Simulation summary

DFT-r2SCAN gives the 121Sb Mössbauer spectrum of MnSb3 [Pnma] a ⟨δ⟩ relative to InSb of -1.40 mm/s.